## monoclinic ordered Hf0.75Ti0.25S2 (P2/m)
LDA results
remark: doubtful: the gap is so narrow that the bands may be inverted
reciprocal of the direction-averaged inverse hole effective mass: 0.529 m_0

## Hf3S4Se2, sheet, +0.75% biaxial strain in its plane
r2SCAN results
reciprocal of the direction-averaged inverse hole effective mass: 0.242 m_0
strain energy: 1.203 meV/atom
mean normal membrane stress (tension positive): 0.729 N/m

## rhombohedral Zn2HfSnO6 (R3)
PBEsol results
remark: doubtful
reciprocal of the direction-averaged inverse hole effective mass: 3.707 m_0

## orthorhombic CsCu2Cl3 (Cmcm), +1.5% biaxial strain in the (001) plane
r2SCAN results
remark: doubtful
reciprocal of the direction-averaged inverse hole effective mass: 4.201 m_0

## Sn6Pb2SSe5Te2 (Pm)
PBEsol results
reciprocal of the direction-averaged inverse hole effective mass: 0.237 m_0

## MgZrTiO5 (Amm2), +1.5% shear strain between [100] and [010]
r2SCAN results
reciprocal of the direction-averaged inverse hole effective mass: 3.153 m_0
strain energy: 0.722 meV/atom
shear component of the stress tensor: 1.245 GPa

## NASICON-type RbSn2P3O12
PBEsol results
remark: doubtful
reciprocal of the direction-averaged inverse hole effective mass: 6.430 m_0

## tetragonal RbAgO (P4/nmm)
PBEsol+D3(BJ) results
remark: doubtful
reciprocal of the direction-averaged inverse hole effective mass: 2.834 m_0